Calculated properties

r²SCAN on HSE06 geometries run on wurtzite GaN (space group P63mc, hexagonal), complex of a vacant Ga site and a Mn substitutional on Ga, charge 0, spin 5/2, about Cs symmetry, nucleus: Mn with 4 N at 1.72 to 1.98 Å, part of the defect and with the most spin (remark: not checked against measurements; may be spin-contaminated) finished: ⁵⁵Mn quadrupole coupling constant C_Q = 63.1 MHz